DFT results

When bare Rh(111) following fluorine adsorption, 16.1 × 10¹⁴ cm⁻² F added (0.75 nm² slab cell) is calculated with r2SCAN+rVV10 (remark: a rebuilt layer, which a real surface needn't reach; from a provisional projection; r2SCAN+rVV10's magnetism here may be an artefact), the F-Rh ICOHP (avg.), added F attached to 2 Rh is -2.36 eV and the avg. F-Rh bond order from ICOBI, added F on 2 Rh is 0.29.